MgTl2SiTe4 (I-42m, tetragonal), +3% [100] uniaxial strain | r²SCAN | calculated smallest direct gap: 1.056 eV
AgIn2AsS2 (I-4m2), at 2 GPa | GW (G0W0@HSE06) | calculated smallest direct gap: 0.993 eV
MgCdSSe (P3m1) | M06-SX | calculated smallest direct gap: 2.328 eV
MgCu2GeSe4 (I-42m, tetragonal) | revPBE0 | calculated smallest direct gap: 1.920 eV
Cd2WMoN4 (P-6m2), on the lattice of Zn2WMoN4 | r²SCAN | calculated smallest direct gap: 1.625 eV
MgH4O2Br2 (C2/m, monoclinic) | DD-r2SCANH | calculated smallest direct gap: 7.847 eV
Ge2CN4 (Aea2, orthorhombic) | r²SCAN | calculated smallest direct gap: 4.280 eV
β-Y2Si2O7 (C2/m), +1% biaxial strain in the (001) plane | HSE06 | calculated smallest direct gap: 6.481 eV
O1-NiO2 (P-3m1), +1.2% shear strain between [1-100] and [0001] | rVV10 (remark: doubtful: it relaxed to a cell whose proportions differ from the given one's by over 8%) | calculated smallest direct gap: 0.921 eV
Sr3ZnO4 (I-42m, tetragonal) | HSE06 | calculated smallest direct gap: 3.907 eV
KYSe2 (R-3m, rhombohedral) | HSE06 | calculated smallest direct gap: 3.712 eV
W2SO5 (P4mm, tetragonal), (110)-plane biaxial strain: +1.5% | HSE06 | calculated smallest direct gap: 1.842 eV | energy relative to the unstrained cell: 4.624 meV/atom | mean in-plane stress, positive in tension: 2.505 GPa
NaLiIn2Se4 (I-4), on the lattice of NaLiGa2Se4 | DD-RSH-CAM | calculated smallest direct gap: 3.255 eV
black orthorhombic CsPbI3, (001)-plane biaxial strain: +0.5% | HSE06 | calculated smallest direct gap: 3.299 eV | energy relative to the unstrained cell: 0.116 meV/atom | mean in-plane stress, positive in tension: 0.081 GPa
MgZrN2 (R-3m, rhombohedral) | TASK | calculated smallest direct gap: 2.905 eV
AlRhF6 (R-3, rhombohedral) | B3PW91 | calculated smallest direct gap: 4.528 eV
MgCu2GeTe4 (I-42m, tetragonal) | TASK | calculated smallest direct gap: 0.712 eV
SrZnP (C2/m, monoclinic) | HSE06 | calculated smallest direct gap: 1.345 eV
Na3Ag3Sb2 (R-3m, rhombohedral), +2% [0001] uniaxial strain | HSE06 | calculated smallest direct gap: 1.091 eV | energy relative to the unstrained cell: 1.222 meV/atom | uniaxial stress, positive in tension: 0.729 GPa
InAl4P5 (I-4m2, tetragonal) | HSE06 | calculated smallest direct gap: 2.259 eV | hole mass (harmonic mean over directions): 0.353 m_e | shear modulus (Hill average): 47.20 GPa | Young's modulus (Hill average): 119.8 GPa | elastic constant C11: 158.7 GPa | elastic constant C12: 36.03 GPa
Tl3AsSe3 (R3m, rhombohedral) | LDA | calculated smallest direct gap: 0.251 eV; vs experiment: band gap 1.3 eV
Mg2SnSiP4 (I-4) | r²SCAN | calculated smallest direct gap: 1.971 eV
orthorhombic Sb2S3, (001)-plane biaxial strain: +3% | r2SCAN50 | calculated smallest direct gap: 3.715 eV; vs experiment: unstrained Sb2S3 (Pnma): smallest direct gap 1.72 eV (single crystal, direct, optical absorption)
NaVCl6 (R-3, rhombohedral) | HSE06 | calculated smallest direct gap: 2.032 eV